Relaxed structures from a DFT study of an As vacancy near the interface of Al2O3 on In0.5Ga0.5As(110)

They can include metastable forms and reference structures, such as a clean host or a free molecule. Learned potentials proposed many of the starting structures, and made any amorphous part.

A periodic cell (Al120As107Ga60H8In48O180, charge -1), relaxed in HSE06:
523
Lattice="11.849 12.4576 0 -11.849 12.4576 0 0.4713 -0.3127 30.4117" pbc="T T T"
As 1.6 4.15 0.238
As -4.496 8.276 0.199
As 1.623 8.29 0.209
As 7.373 8.29 0.18
As 1.638 16.602 0.185
As 1.623 20.704 0.221
As -10.223 12.458 0.348
As 1.623 12.468 0.336
As -4.049 16.614 0.445
As 7.821 16.616 0.45
Ga 3.059 6.215 0.48
Ga 3.09 18.66 0.52
Ga -2.947 6.474 0.677
Ga 8.964 10.044 0.736
Ga -2.921 10.053 0.733
Ga -2.793 14.382 0.666
Ga 9.092 14.396 0.695
Ga -2.955 18.926 0.672
Ga -9.137 10.314 0.889
Ga 2.74 10.341 0.875
As -4.132 12.305 0.855
As 7.772 12.305 0.853
Ga 2.751 14.574 0.917
Ga -9.133 14.579 0.966
H -3.325 12.312 2.141
H 8.608 12.304 2.12
In 0.205 16.595 2.39
In 0.22 4.162 2.478
As 4.446 6.202 2.532
In -5.787 8.224 2.498
In 6.065 8.245 2.465
In 0.262 8.267 2.459
In -11.666 12.375 2.548
In 0.144 12.383 2.515
In -5.759 16.633 2.511
In 6.136 16.631 2.534
In 0.262 20.679 2.468
As -1.407 6.234 2.576
As 4.44 10.309 2.648
As 4.448 18.629 2.606
As -1.431 18.662 2.582
As -1.337 2.052 2.684
As -7.45 10.265 2.664
As -1.437 10.278 2.666
In -6.048 12.427 2.727
As -1.392 14.505 2.66
As -7.431 14.602 2.72
As 4.474 14.588 2.654
As -1.391 22.716 2.663
In 5.908 12.441 2.766
Ga 3.143 6.149 4.606
As -4.22 8.24 4.617
As 1.729 8.225 4.623
As 7.618 8.258 4.592
As 1.712 12.401 4.635
As 1.68 16.569 4.6
As 7.689 16.57 4.649
As 1.727 20.664 4.643
As 1.679 4.151 4.705
Ga -2.787 6.187 4.661
Ga 3.06 10.306 4.715
Ga 8.995 10.326 4.683
Ga -2.927 10.356 4.68
As -10.14 12.396 4.693
As -4.35 12.44 4.738
As 7.684 12.467 4.734
Ga -2.905 14.482 4.676
Ga 3.061 14.507 4.716
As -4.256 16.562 4.656
Ga -2.858 18.637 4.655
Ga 3.123 18.6 4.681
Ga -8.799 10.301 4.753
Ga -8.823 14.532 4.817
Ga 9.143 14.557 4.79
In 0.042 8.298 6.643
As -1.437 6.15 6.731
As 4.428 6.169 6.686
In -5.79 8.21 6.723
In 6.03 8.227 6.687
As 4.46 10.324 6.745
As -1.535 10.371 6.703
In 0.097 12.414 6.7
As -1.521 14.468 6.734
In -5.901 16.504 6.742
In 0.082 16.54 6.682
In 6.08 16.532 6.734
As -1.508 18.618 6.727
As 4.461 18.589 6.746
In 0.087 20.696 6.683
As -1.49 22.792 6.733
In 0.084 -0.011 6.764
As -7.4 10.286 6.786
In 6.055 12.399 6.787
As 4.447 14.473 6.768
As -1.239 2.247 6.852
In -5.957 12.476 6.864
As -7.64 14.535 6.996
In 0.601 4.476 7.136
Ga 2.686 6.071 8.465
As 1.641 8.311 8.705
Ga -2.768 6.102 8.816
As -4.184 8.167 8.797
As 7.598 8.182 8.781
Ga -8.794 10.207 8.831
Ga -2.883 10.283 8.78
Ga 3.054 10.323 8.787
Ga 8.965 10.267 8.784
As 1.673 12.384 8.791
As 7.658 12.378 8.842
Ga -2.884 14.427 8.823
Ga 3.039 14.447 8.821
Ga 9.091 14.43 8.804
As -4.266 16.489 8.802
As 1.655 16.499 8.787
As 7.677 16.489 8.805
Ga -2.89 18.561 8.796
Ga 3.047 18.552 8.777
As 1.671 20.612 8.767
As -10.207 12.227 8.856
As -4.259 12.361 8.854
Ga -9.195 14.473 9.15
In 0.555 3.613 10.49
As 4.216 6.01 10.59
As -1.257 5.838 10.771
In 0.071 8.107 10.786
In 5.886 8.065 10.774
As -1.515 10.221 10.833
As 4.443 10.249 10.832
In 6.04 16.443 10.847
In -5.937 16.473 10.836
As 4.455 18.528 10.804
In 0.078 20.599 10.843
As -1.464 1.923 10.913
In -5.797 8.139 10.859
As -7.394 10.208 10.871
In 11.894 12.241 10.923
In -5.863 12.324 10.927
In 0.092 12.299 10.883
In 6.021 12.342 10.897
As -1.523 14.375 10.905
As 4.41 14.398 10.891
In 0.079 16.446 10.892
As -1.526 18.52 10.877
As -1.562 22.644 10.863
As -7.475 14.366 10.959
Ga -2.783 5.952 12.804
Ga 3.064 6.043 12.768
As 1.722 8.148 12.829
Ga -2.967 10.244 12.835
Ga 8.809 10.21 12.839
Ga 3.094 18.525 12.846
As 1.734 3.958 12.874
As -4.184 8.058 12.914
As 7.481 8.082 12.897
Ga 3.122 10.213 12.921
As 1.731 12.276 12.946
As -4.349 16.432 12.945
As 1.729 16.456 12.942
Ga -2.97 18.485 12.904
As 1.722 20.6 12.879
Ga -8.72 10.209 12.952
As -10.117 12.259 12.965
As -4.334 12.31 13.043
As 7.524 12.324 13.028
Ga -2.935 14.362 12.963
Ga 3.084 14.367 12.998
Ga 8.976 14.351 12.969
As 7.589 16.421 12.958
Ga -8.744 14.358 13.074
In -0.019 8.137 14.765
As -1.585 10.194 14.826
In -0.053 20.588 14.792
As -1.633 22.631 14.822
As -1.492 5.998 14.913
As 4.32 6.054 14.91
In 0.011 12.239 14.91
In 11.856 12.195 14.916
As -1.544 18.462 14.929
As -1.387 1.907 14.972
In 0.166 3.979 14.968
In -5.795 8.069 15.017
As -7.319 10.202 15.028
As 4.492 10.232 15.02
As -1.412 14.394 14.952
In 0.15 16.46 15.021
As 4.363 18.52 14.956
In 5.972 8.081 15.05
As 4.443 14.365 15.13
In -5.892 16.453 15.086
In 5.994 16.453 15.069
As -7.397 14.341 15.188
In 6.177 12.334 15.337
In -5.659 12.316 15.364
Ga 2.546 6.304 16.631
Ga 2.557 18.762 16.645
Ga -9.069 9.897 16.743
Ga 2.759 9.912 16.741
Ga -2.881 10.217 16.916
Ga 8.938 10.213 16.921
As -3.983 16.259 16.949
As 7.884 16.256 16.943
Ga -2.854 5.985 16.984
As 1.071 8.172 17.048
As -10.167 12.176 16.961
As 1.676 12.2 16.958
Ga -9.04 14.378 17.027
Ga 2.819 14.386 17.008
Ga -2.876 18.444 17.009
As 1.078 20.627 17.055
As -4.256 8.034 17.175
As 7.56 8.032 17.179
Ga -2.327 14.234 17.246
As 1.455 4.118 17.282
Ga 9.523 14.215 17.25
As 1.459 16.583 17.305
As -4.016 12.375 17.442
As 7.807 12.379 17.431
O 3.545 6.638 18.231
H -8.358 9.455 18.206
H 3.489 9.465 18.196
H -4.759 16.315 18.247
H 7.104 16.342 18.236
O 3.547 19.095 18.246
O -1.479 9.97 18.294
O -1.493 22.424 18.289
O -1.132 2.771 18.441
O -1.129 15.24 18.442
O -1.902 5.517 18.823
O -1.909 17.978 18.832
O -8.449 13.906 18.913
O 3.405 13.915 18.903
Al -0.568 4.375 19.031
O -1.361 12.906 19.047
O 10.483 12.899 19.042
Al -0.567 16.844 19.047
O -6.876 16.554 19.115
O 4.98 16.556 19.118
Al -0.828 11.325 19.209
Al 11.019 11.317 19.202
Al -9.735 12.58 19.309
Al 2.117 12.593 19.306
Al 3.809 5.356 19.381
Al 3.855 7.988 19.35
Al 3.819 17.814 19.392
Al 3.861 20.444 19.36
Al -4.779 8.464 19.626
Al 7.059 8.466 19.626
O -6.583 9.083 19.586
O 5.257 9.087 19.587
Al -2.085 9.112 19.738
O -3.768 9.889 19.691
O 8.075 9.889 19.691
Al -2.092 21.568 19.738
O 0.821 11.177 19.77
O 0.814 23.626 19.775
Al -0.698 1.794 19.943
O -3.059 7.671 19.865
Al -0.696 14.259 19.944
O -3.068 20.129 19.865
Al -7.839 15.183 19.975
Al 4.015 15.184 19.974
O -5.552 11.601 20.089
O 6.297 11.6 20.093
O 2.793 4.137 20.209
Al -2.843 6.034 20.233
O -8.599 11.254 20.21
O 3.252 11.264 20.211
O 2.799 16.598 20.215
Al -2.852 18.494 20.242
O 1.105 1.36 20.26
O 2.294 8.372 20.298
O 1.11 13.827 20.261
O 2.295 20.821 20.303
O 0.722 5.73 20.419
O 4.549 6.628 20.393
Al -6.936 10.623 20.384
Al 4.91 10.625 20.387
O -5.917 14.794 20.428
O 5.938 14.793 20.427
Al -5.621 16.515 20.373
Al 6.235 16.514 20.376
O 0.712 18.179 20.418
O 4.559 19.087 20.402
O -4.496 5.406 20.508
Al 1.932 10.1 20.535
O -4.505 17.865 20.508
Al 1.93 22.549 20.536
O -0.908 3.603 20.704
O -0.551 8.549 20.686
O -0.912 16.06 20.711
O -0.554 21.002 20.683
O -1.753 10.746 20.77
O 10.092 10.741 20.768
Al -3.729 11.226 20.758
Al 8.119 11.223 20.761
Al -5.521 13.17 20.774
Al 6.33 13.169 20.776
Al 0.814 7.413 20.884
Al 0.809 19.865 20.882
O -3.791 13.015 21.119
O 8.06 13.012 21.12
O -5.104 7.971 21.406
O 6.736 7.972 21.404
Al 1.669 4.65 21.473
Al 5.89 6.389 21.547
Al 1.67 17.105 21.475
Al -5.947 6.388 21.551
O -1.17 13.668 21.689
O 10.677 13.666 21.687
O -8.306 14.632 21.66
O 3.548 14.63 21.659
Al 1.853 1.813 21.779
Al 1.857 14.27 21.784
O -2.005 5.944 21.851
O -6.45 17.037 21.861
O 5.408 17.034 21.865
O -2.01 18.402 21.857
Al -0.636 9.962 21.974
Al -0.637 22.417 21.971
O -6.845 10.204 22.142
O 5.002 10.207 22.146
O -6.613 12.89 22.077
O 5.241 12.891 22.081
Al -1.611 4.217 22.217
O 1.227 9.973 22.155
Al -2.821 13.892 22.237
Al 9.027 13.892 22.24
Al -1.614 16.674 22.223
O 1.225 22.425 22.155
O -4.074 10.515 22.397
O 7.773 10.512 22.399
O 1.141 3.23 22.499
O 1.144 15.688 22.503
Al -5.358 9.27 22.561
Al 6.486 9.268 22.562
O -3.085 15.623 22.61
O 8.766 15.624 22.609
O 2.621 5.465 22.714
O 0.586 7.109 22.709
O 2.625 17.923 22.711
O 0.585 19.56 22.706
Al -1.203 7.174 22.983
O -10.424 12.99 22.955
O 1.427 12.989 22.957
Al -7.03 14.454 22.982
Al 4.821 14.454 22.983
Al -1.203 19.63 22.985
O 5.165 6.645 23.128
Al -0.369 12.9 23.056
Al 11.479 12.899 23.054
O 5.173 19.1 23.13
O -1.404 8.903 23.189
O -1.404 21.358 23.186
Al 4.319 5.068 23.313
O -0.783 11.261 23.294
O 11.065 11.259 23.291
Al -7.076 11.634 23.257
Al 4.775 11.636 23.262
Al 4.323 17.524 23.313
O -0.702 4.409 23.705
Al 1.978 9.694 23.727
O -2.89 12.921 23.717
O 8.96 12.92 23.719
O -0.701 16.865 23.709
Al 1.979 22.148 23.726
O 2.897 8.212 23.846
O 2.899 20.667 23.843
Al 1.969 6.651 23.905
Al -3.876 11.415 23.948
Al 7.975 11.413 23.949
O -5.391 14.457 23.874
O 6.462 14.459 23.876
Al 1.971 19.106 23.905
O -7.56 15.907 24.022
O 4.29 15.906 24.022
O -8.638 10.934 24.139
O 3.21 10.938 24.144
Al -4.235 15.784 24.107
Al 7.618 15.787 24.108
O -5.686 8.743 24.188
O 6.161 8.743 24.19
O -5.573 11.727 24.193
O 6.279 11.729 24.199
O -7.752 13.226 24.155
O 4.099 13.227 24.158
Al 0.478 3.022 24.28
Al 0.481 15.478 24.285
O -0.654 1.584 24.36
Al 4.535 7.675 24.397
O -0.653 14.042 24.362
Al 4.538 20.132 24.394
Al 2.356 13.047 24.484
Al -9.494 13.052 24.479
O -1.716 6.727 24.606
Al -1.115 10.065 24.597
O -4.91 17.234 24.648
O -1.712 19.186 24.609
Al -1.114 22.52 24.595
O 6.939 17.232 24.655
O 2.074 2.271 24.943
O 3.614 6.05 24.898
O 0.71 9.716 24.919
O 2.076 14.725 24.945
O 3.616 18.506 24.897
O 0.71 22.17 24.917
O -2.965 10.31 24.954
O 8.885 10.308 24.954
Al -0.603 5.362 25.246
Al -2.324 13.77 25.227
Al 9.526 13.769 25.23
Al -0.6 17.818 25.25
Al -5.825 13.17 25.264
Al 6.035 13.177 25.264
O -3.015 15.403 25.348
O 8.837 15.404 25.35
O 0.917 6.422 25.383
O 0.92 18.878 25.384
Al -8.142 15.28 25.557
Al 3.708 15.277 25.558
O 0.251 3.866 25.839
O 0.255 16.323 25.845
Al -5.283 8.518 25.905
Al 6.565 8.519 25.907
Al -8.521 11.069 25.981
Al 3.328 11.067 25.987
O -9.792 12.297 26.036
O 2.059 12.297 26.044
O -4.118 12.967 25.957
O 7.739 12.97 25.961
O -4.308 7.025 26.075
Al -2.559 7.052 26.144
O -7.018 8.191 26.114
O 4.831 8.192 26.119
O -4.307 19.484 26.074
Al -2.558 19.509 26.145
O -6.909 11.489 26.298
O 4.94 11.484 26.304
O -6.831 14.288 26.327
O 5.026 14.289 26.328
Al -4.987 17.785 26.281
Al 6.862 17.784 26.288
O -1.064 10.342 26.373
O -1.061 22.799 26.369
Al 3.791 5.642 26.631
Al 3.792 18.097 26.629
O 3.002 4.015 26.722
O -1.629 5.675 26.75
O 3.004 16.471 26.723
O -1.632 18.128 26.749
O 2.53 9.744 26.829
Al 0.664 9.974 26.774
Al -2.852 10.123 26.777
Al 9.002 10.123 26.779
O 2.532 22.201 26.823
Al 0.665 22.43 26.771
O -4.699 9.838 26.911
O 7.154 9.838 26.914
O -1.744 13.905 26.875
O 10.11 13.907 26.877
O 5.382 5.46 27.061
Al 1.189 6.843 27.131
O 5.381 17.92 27.067
Al 1.192 19.299 27.132
Al 1.329 3.694 27.227
Al -2.854 15.528 27.154
Al 8.998 15.528 27.156
Al 1.333 16.149 27.238
O -2.386 8.393 27.27
O -2.381 20.849 27.27
O 2.906 6.993 27.418
O 2.909 19.449 27.42
Al 3.748 8.593 27.507
O -4.111 16.78 27.478
O 7.739 16.779 27.484
Al 3.75 21.05 27.5
O 0.31 8.3 27.58
O 0.315 20.757 27.58
Al -6.08 10.755 27.675
Al 5.772 10.753 27.678
Al -3.921 12.823 27.719
Al 7.935 12.822 27.724
O 0.957 2.01 27.818
Al -10.084 12.809 27.816
Al 1.767 12.806 27.828
O 0.952 14.462 27.821
O 0.76 5.29 27.939
O 0.758 17.748 27.939
O -2.767 11.493 27.967
O 0.507 11.485 27.962
O 9.091 11.493 27.97
O 0.512 23.944 27.959
Al -6.887 13.686 28.075
Al 4.971 13.686 28.074
O -8.448 13.014 28.241
O 3.406 13.024 28.243
Al -0.756 14.338 28.248
Al -0.751 1.885 28.252
O -1.434 3.535 28.31
Al -0.976 5.235 28.341
O -5.558 12.356 28.284
O 6.298 12.355 28.285
O -3.79 14.467 28.273
O 8.066 14.466 28.278
O -1.437 15.99 28.311
Al -0.978 17.69 28.339
O -7.089 9.595 28.458
O 4.763 9.596 28.465
Al -1.179 8.276 28.615
Al -1.174 20.731 28.616
Al -1.122 11.504 28.781
Al 10.737 11.508 28.788
Al -4.887 15.791 28.85
Al 6.971 15.788 28.86
O -6.407 15.047 29.003
O 5.45 15.043 29.01
O -1.331 6.628 29.339
O -1.33 19.081 29.339
O -1.276 9.836 29.482
O -1.155 13.186 29.499
O 10.712 13.19 29.504
O -1.257 22.292 29.481
H 4.551 5.895 29.693
H 4.624 18.35 29.769
